First-principles data

[PBEsol, harmonic] DyPdSb in P63mc: top of the phonon spectrum by PBEsol = 182 cm⁻¹, most imaginary phonon (negative, or 0 if there is none) by PBEsol = 0 cm⁻¹, lowest optical phonon at Γ (negative if imaginary) by PBEsol = 79 cm⁻¹, mean frequency of Sb's vibrations by PBEsol = 136 cm⁻¹, root-mean-square displacement of Sb along one axis at 298 K by PBEsol = 0.076 Å, root-mean-square displacement of Sb along one axis at 0 K by PBEsol = 0.0345 Å